We ran r²SCAN+rVV10 on Nd3AlSe6 in Cmc21 (remark: 4f moments left out) and found that its magnetization M is 0.0 μB/atom. When TiRh5 in Cmmm is calculated with r²SCAN, the bulk modulus B0 is 259 GPa. When SrPb2O3 in Pnma is calculated with r²SCAN, the atomic volume is 21 A^3/atom. We ran RPBE on the ZrCoGa2(110) surface in I4mm (slab: large) and found that its ΔE_H (RPBE) is -0.51 eV.